When Ge3 O8 Si1 (Cc, no. 9) is calculated with r²SCAN, the mixing enthalpy with respect to C2/c SiO₂ and C2/c GeO₂ is 7.568 meV atom⁻¹.

We ran PBEsol on As3 S1 Sc4 (Cmmm, no. 65) and found that its density of states within about 0.4 eV of the Fermi energy is 0.257 states/eV per atom.